DFT results

- the 180° domain wall on (010) in polar orthorhombic (Pca21) Hf0.5Zr0.5O2, with the tetragonal pattern kept and the polar layers shifted by half a cell, cations ordered in planes that alternate along c, at +1% biaxial strain across the polar axis: GGA-PBEsol (remark: not checked against measurements) domain wall energy 293.7 mJ/m², wall-migration barrier for the entire wall advancing one step, each O staying in its own cation tetrahedron 53.5 mJ/m², change in polarization across the wall, with oxygen staying in its cation tetrahedron 101.8 μC/cm2
- O-deficient, Sr-doped monoclinic ZrO<sub>2</sub> (P21/c), 3.12% of cation sites holding Sr and 1.56% of O sites empty for charge neutrality, epitaxial constraint: polar phase (001), biaxial strain +1%, orientation of lowest energy for this phase, 1 SQS, Zr<sub>31</sub>SrO<sub>63</sub>: DFT-LDA (remark: not checked against measurements) calculated electronic band gap (counting any defect levels) 3.6 eV
- perovskite SrTiO<sub>3</sub> with 1 substitutional Ti_Sr and 1 V_Sr in 8 formula units, lowest-energy ordering sampled, stress-free Pm structure, pseudocubic axes labeled so that a ≤ b ≤ c: DFT-LDA (remark: the same calculation in PBEsol on the r2SCAN+rVV10 structure missed its lab check; functionals give different space groups) optical dielectric constant along the a axis 6.04, ε^∞_bb 6.14, ε<sub>∞</sub> (E ∥ c) 5.55
- F at an interstitial site in amorphous Ga-Zn oxide (Ga:Zn = 1:1 at. ratio), charge: -1, species: fluoride, F neighbors: Zn 1.87 Å, Zn 2.02 Å: r2SCAN meta-GGA (remark: a learned potential made the glass) ω<sub>max</sub> of the defect (harmonic, host fixed) 482 1/cm, net atomic charge of that F from Bader analysis -0.78 e
- wurtzite ZnO doped with 50% Mg on the cation sites, (0001) film, -3% biaxial strain, Zn<sub>24</sub>Mg<sub>24</sub>O<sub>48</sub> SQS cell, homogeneous polarization switching via the h-BN-like structure: r2SCAN+rVV10 (remark: this method missed its lab check; real films switch at far lower fields) E<sub>c</sub>,int from the path's maximum slope, forward direction 40.2 MV/cm, intrinsic coercive field from the maximum slope of the switching path, backward 39.8 MV/cm
- isolated Kr⁰–Mo⁰ atom pair, lowest-energy state found, with respect to the isolated atoms: scalar-relativistic MP2 (remark: not checked against measurements; less sure, as one determinant describes the pair poorly) pair potential V(r) at r = 2 Å 4.432 eV
- interstitial F in a stack of orthorhombic Hf0.5Zr0.5O2 between TiN(111) electrodes with 5.6 more O per nm², 2.4 Å from the electrode's outer plane at interface 1, 6.3×10¹³ per cm²: HSE06 hybrid DFT (remark: one site in one model; run without spin) ΔN<sub>Bader</sub> of the electrode due to the defect (positive for electrons gained) -0.39, Bader charge on F -0.82 e
- O_ads on free-standing monolayer puckered SnS: HSE06 hybrid DFT (remark: one charge is never the lowest in HSE06 (negative U); an unsure charge correction; such values missed their lab check) ε(+/2+) − E<sub>v</sub> 0.20 eV, E<sub>c</sub> − ε(+/2+) 2.04 eV, ε(+2/+1) vs. vacuum -5.02 eV, ε(2-/-) − E<sub>v</sub> 1.30 eV, E<sub>c</sub> − ε(2-/-) 0.93 eV, ε(-1/-2) vs. vacuum -3.91 eV
- clean W(110), reaction Hf(NEtMe)4 → C12H31HfN4* + H* (by C-H scission; Hf(NEtMe)4 = tetrakis(ethylmethylamido)hafnium) at a full inhibitor layer of (dimethylamino)trimethylsilane (bound by SiMe3(NMe2) → SiC5H14N* + ½ H2; 2.0 per nm²), less one molecule per cell,, surface cell area 1.48 nm², p = 10 Pa: transition-state theory on r2SCAN+rVV10 (remark: not checked against measurements; with estimated vibrations) Arrhenius activation energy of the reaction from the adsorbed state at 250 °C 0.43 eV, log10 of the attempt frequency for reaction from the adsorbed state in s⁻¹ at 250 °C 13.1, log10 of the surface reaction rate constant relative to the adsorbed state, k in s⁻¹, T = 250 °C 8.9, log10 of the backward rate constant (s⁻¹) at 250 °C -3.4, log10 of the reaction probability at 250 °C 0.0
- amorphous InGaZnO4 of low density (5.24 g/cm³), O atom (bonded to 2 In and 2 Zn; 3.50 Å from the defect) at interstitial H (charge +1; as a hydroxyl; nearest metals Zn at 2.4 Å, Zn at 2.5 Å, In at 2.7 Å, Ga at 3.5 Å and In at 3.6 Å): r2SCAN meta-GGA (remark: not checked against measurements; a learned potential made the glass; without the cell's charged background, about 0.2 eV higher per unit of positive charge; with the core hole its sign may differ) initial-state O 1s core-level binding energy shift relative to the O average in the defect-free film 0.19 eV, initial-state O 1s core-level binding energy shift relative to the same atom in the defect-free structure 0.07 eV
- AlH(CH<sub>3</sub>)<sub>2</sub>* → Al(CH<sub>3</sub>)<sub>2</sub>* + H* on Al/Ni-terminated NiAl(110) with 8.5 preadsorbed CO per nm², slab area 0.94 × 10⁻¹⁴ cm² per cell: RPBE//rev-vdW-DF2 (remark: it binds differently on the clean surface) ΔE<sub>TS</sub> relative to the clean surface (gas-phase reference for both) 1.72 eV
- α-cristobalite SiO<sub>2</sub>(101) surface with 4.9 single silanol groups per nm², O atom (in C2H6AlO3; bonded to H and O; donating an H bond to O) of the adsorbed product of the step O-AlMe2* + O3 → O-AlMe(CH2-OOOH)* (earlier: AlMe3 monomer binds at O-H and loses Me as CH4), adsorbed at a surface density of 0.61 × 10¹⁴ per cm²: r2SCAN on r2SCAN+rVV10 geometries (remark: the product may have lower forms; less sure, as electrons probably drifted into a level that the hole pulls down) QTAIM charge of O in the presence of the core hole, including the hole's charge -0.44 e, screening electrons gained by the adsorbate with the core hole (Bader count, which overstates charge transfer) 0.10
- gas-phase ion-pair process e⁻ + Ir(OAc)<sub>3</sub> → Ir(OAc)<sub>2</sub>⁺ + OAc⁻ + e⁻: PBE0-D3(BJ)//ωB97X-D3(BJ) (remark: not checked against measurements) thermochemical reaction threshold ΔE(0 K) 8.09 eV
- gas-phase reaction W(OEt)5 → W(OEt)4 + OEt: a collision-limit estimate on PBE0-D3(BJ) (remark: not checked against measurements) upper-limit estimate of log10(k<sub>∞</sub> / s⁻¹) at T = 200 °C -14.1, upper-limit estimate of log10(k<sub>∞</sub> / s⁻¹) at T = 300 °C -8.2, upper-limit estimate of log10(k<sub>∞</sub> / s⁻¹) at T = 400 °C -4.0
- Zr(NH<sub>2</sub>)<sub>3</sub>⁻ formation by gas-phase elimination of atomic Cl from ZrCl(NH<sub>2</sub>)<sub>3</sub>⁻: ωB97M-V//ωB97X-D3(BJ) (remark: not checked against measurements; the ion is at best metastable; a dipole-bound anion wouldn't show in this basis) 0 K dissociation energy 5.08 eV
- the gas-phase ion-pair formation e⁻ + WCl(NH2) → WCl⁺ + NH2⁻ + e⁻: CCSD(T)//ωB97X-D3(BJ) (remark: not checked against measurements; a ground state's spin is unsure) thermochemical reaction threshold ΔE(0 K) 11.37 eV
- rutile TiO2, (101) film at -0.5% biaxial strain, space group P21/c, the ideal rutile cell's axes, single domain at 0 K and fixed strain: GGA-PBEsol (remark: the same calculation in r2SCAN+rVV10 missed its lab check; its symmetry isn't settled; undoped rutile TiO2 comes out much too soft) out-of-plane dielectric constant between fields of ±1 MV/cm 346, induced polarization along the film normal at E = 1 MV/cm 30.57 μC/cm2, capacitive energy density at 1 MV/cm (E ⊥ film plane) 10.64 J/cm³
- gas-phase dissociative ionization e⁻ + GeMe3(CH2tBu) → GeMe2(CH2tBu) + CH3⁺ + 2 e⁻: r2SCAN-D4//ωB97X-D3(BJ) (remark: not checked against measurements) thermochemical reaction threshold ΔE(0 K) 13.25 eV
- adsorbed SH on bare Cu(111), molecular adsorbate, areal density 1.14 nm⁻²: r2SCAN+rVV10 (remark: this method missed its lab check) binding energy to the surface (negative if bound) -2.91 eV
- amorphous GaZnO_x (Ga/Zn = 1/5), O atom (bonded to 4 Zn at 1.92 to 1.95 Å), defect-free, melt-quenched sample 2: LAK on r2SCAN geometries (remark: such values missed their lab check; a learned potential made the glass) ¹⁷O NMR quadrupolar coupling parameter C_Q 2.19 MHz
- (11-20)-plane 180° domain wall of wz-Al<sub>0.500</sub>Sc<sub>0.500</sub>N, armchair IDB, one random alloy configuration, 240 sites: r2SCAN on r2SCAN+rVV10 geometries (remark: not checked against measurements) domain wall energy 123 mJ/m²
- TiN in Fm-3m, migration of the He interstitial, He surrounded by 2 Ti and 2 N at the rate-determining saddle point for three-dimensional diffusion: r2SCAN meta-GGA (remark: rough, from a coarse k-mesh) Ω<sub>rel</sub> 8.5 Å3
- oxygen vacancy (V_O) in amorphous indium gallium zinc oxide with In:Ga:Zn = 1:1:2: HSE06 hybrid DFT (remark: a learned potential made the glass; not checked against measurements; the RPA puts such levels lower in energy) spread (σ) between samples of the ε(+2/0) level, each charge at its own most stable site 0.15 eV
- Al<sub>7</sub>BN<sub>8</sub> in Cm, Sb dopant on a B site (Sb<sub>B</sub>), alloy with an ordered atomic arrangement: r2SCAN with HSE06 band edges (remark: a charge may not be stable) ZPL energy for hole capture by the +1 charge state 2.69 eV, d<sub>FC</sub> (hole capture, initial charge state +1) 0.95 eV, mean energy of the phonons coupled to hole capture by a centre of charge +1 77 meV, Huang–Rhys factor (lower bound) for hole capture in the +1 charge state 12.3, ΔE<sub>b</sub> (classical, nonradiative hole capture, q = +1) 0.80 eV, PL band width W(300 K) for hole capture by the +1 state 0.67 eV
- Ge, vacancy-F pair (V<sub>Ge</sub>–F<sub>i</sub>), N↑ − N↓ equivalent to 0 μB at q = +1 and 1 μB at q = 0: r2SCAN meta-GGA (remark: one charge would lose its carrier to a band) configuration-coordinate difference ΔQ between the q = +1 and q = 0 equilibrium geometries 3.23 amu^½ Å, max. atomic displacement, +1/0 0.30 Å
- WN (tungsten mononitride) in Pm-3m, no. 221, silver atom occupying a nitrogen lattice site: r2SCAN meta-GGA q<sub>Bader</sub>(Ag) -0.15 e, Ag site moment, m(Ag) 0.0 μB, Ω<sub>rel</sub> 10.8 Å3, shortest silver-nitrogen distance 2.31 Å, shortest silver-tungsten distance 2.59 Å
- clean Mo(110), reaction MoCl5 → MoCl4* + Cl* at a full inhibitor layer of CF3COOH (bound by CF3COOH → C2OF3* + O* + ½ H2; 3.9 per nm²), less one molecule per cell,, 1.54 nm² of surface per supercell: r2SCAN+rVV10 (remark: not checked against measurements; from a constrained structure, not a true saddle; the inhibitors move aside, over an unknown barrier) ΔE<sub>TS</sub> (vs. separated reactants) -2.13 eV, activation barrier from the adsorbed state 0.38 eV
- OAc⁻ + Ru(OAc)<sub>2</sub> fragmentation channel in DEA to gaseous Ru(OAc)<sub>3</sub>: B2GP-PLYP-D3(BJ)//ωB97X-D3(BJ) (remark: not checked against measurements) thermochemical reaction threshold ΔE(0 K) 0.12 eV
- clean Ta(110), Cl atom (bonded to 3 Ta of the surface; Cl-surface Ta 2.52 to 2.72 Å) of reacted AlCl3 (split into Al (on Ta) and 3 × Cl (on Ta)), adsorbed at a surface density of 0.81 × 10¹⁴ per cm²: r2SCAN on r2SCAN+rVV10 geometries (remark: other products may be lower) initial-state Bader charge of Cl (no core hole) -0.73 e, QTAIM charge of Cl in the presence of the core hole, including the hole's charge -0.18 e, screening electrons gained by the adsorbate with the core hole (Bader count, which overstates charge transfer) 0.49
- bare Co(0001), bis(ethylcyclopentadienyl)ruthenium adsorbed on a full inhibitor layer of ethanol (bound by EtOH → C2H5O* + ½ H2; 5.4 per nm²), 1.47 nm² cell: optB88-vdW//r2SCAN+rVV10 (remark: not checked against measurements) ΔE<sub>ads</sub> for the molecularly adsorbed state (negative = stable) -0.79 eV
- F-terminated β-Ga<sub>2</sub>O<sub>3</sub>(010) (11.6 F/nm²), reaction Ga(OH)3* → Ga vacancy + Ga(OH)3(g) at a top Ga atom (originally bonded to 3 F and 2 O), periodic surface cell, 1.37 nm² in area: HSE06-D3(BJ)//r2SCAN+rVV10 (remark: not checked against measurements; a state may be metastable; the surface is metastable, as it has a lower form) energy change on desorption of the etch product 5.10 eV
- amorphous In-Ga-Zn-O (In:Ga:Zn = 1:1:4), O atom (neighbours Ga at 1.89 Å (which has 4 O), Zn at 1.99 Å (4 O), Zn at 2.02 Å (4 O), In at 2.34 Å (5 O); 2.91 Å from the defect) at an O vacancy (charge +1; the missing O was bonded to 1 In, 1 Ga and 1 Zn; nearest metals In at 1.9 Å, Zn at 2.2 Å, Ga at 2.8 Å, Zn at 3.1 Å and Zn at 3.3 Å): HSE06 on r2SCAN geometries (remark: a learned potential made the glass; it may ionize in a larger cell; this form is never the stable one in HSE06) integrated s spin density within the atom's PAW sphere 0.013 electrons, p-orbital spin population in the atom's PAW sphere 0.034 electrons